{"compound": "K2TcBr5Cl", "space_group": "I4mm", "method": "r2SCAN+rVV10", "net magnetic moment [μB/atom]": 0.0}
{"compound": "Rb₂Ag₂F₅", "space_group": "P4/mmm", "method": "r²SCAN", "net magnetic moment [μB/atom]": 0.0}
{"compound": "Y7Fe4C9", "space_group": "C2/m", "method": "r²SCAN", "net magnetic moment [μB/atom]": 0.0}
{"compound": "CaZrCo₄P₄", "space_group": "P4/mmm", "method": "r²SCAN", "net magnetic moment [μB/atom]": 0.3}
{"compound": "Y₅Se", "space_group": "Cm", "method": "r²SCAN", "net magnetic moment [μB/atom]": 0.2}
{"compound": "Rb2MnCl6", "space_group": "Fm-3m", "method": "r2SCAN+U+rVV10", "net magnetic moment [μB/atom]": 0.0}
{"compound": "Na₄Ce₃PaSe₈", "space_group": "R-3m", "method": "r2SCAN+rVV10", "net magnetic moment [μB/atom]": 0.3}
{"compound": "Sc5HfGa3", "space_group": "P63/mcm", "method": "r²SCAN", "net magnetic moment [μB/atom]": 0.3}